Simulation summary

G₀W₀@HSE06 with spin-orbit coupling predicts that zinc-blende gallium bismuthide [F-43m, cubic] has a signed inversion gap at the G0W0 level (negative when bands are inverted) of -1.86 eV, an energy margin of the class assignment at the G0W0 level of 1.86 eV and a lasting inversion energy from one-shot GW of -1.86 eV.

r2SCAN predicts that the cesium sodium osmium oxide Cs2NaOsO6 [Fmm2, orthorhombic] has an enthalpy of formation of -1.42 eV/atom.

r2SCAN gives the hafnium iron antimonide Hf6FeSb2 [P-62m, hexagonal] an enthalpy of formation of -0.44 eV/atom.

r2SCAN predicts that CuZr2MoN4 [P1] has an atomic volume of 12.2 Å³ per atom.

r2SCAN+rVV10 gives the cesium lead vanadium selenide CsPbVSe4 [P2_12_12_1, orthorhombic] a magnetic moment of 0.00 μB per atom.

r2SCAN predicts that ordered FeGe0.75Si0.25 [R3, rhombohedral] has a bulk modulus B0 of 138 GPa.

r2SCAN+rVV10 predicts that NaTaWN4 [P-1] has a calculated density of 8.00 g/cm3, an energy relative to the most stable decomposition products of 44 meV/atom and a cohesive energy (E_coh) of 6.14 eV/atom.

r2SCAN+rVV10 gives the calcium promethium thallium nitride CaPm2TlN [P4/mmm, tetragonal] an atomic volume of 23.9 Å³ per atom.